Simulation summary

crystal & space group & functional & result \\
\hline
Tl3Pm2ErTe6 & C2/m & r2SCAN+rVV10 & nearest neighbours (Er–Te) 3.07 Å; nearest neighbours (Pm–Te) 3.15 Å; nearest neighbours (Tl–Te) 3.42 Å \\
BaLa4Cu4FeO13 & P4/m & r²SCAN & nearest neighbours (Cu–O) 1.87 Å; nearest neighbours (Fe–O) 1.96 Å; nearest neighbours (La–O) 2.47 Å; nearest neighbours (Ba–O) 2.95 Å \\
cubic perovskite CsHgF3 & - & r²SCAN & nearest neighbours (Hg–F) 2.29 Å; nearest neighbours (Cs–F) 3.24 Å \\
BaLa2ZnS5 & I4/mcm & r²SCAN & nearest neighbours (Zn–S) 2.29 Å; nearest neighbours (La–S) 2.83 Å; nearest neighbours (Ba–S) 3.42 Å \\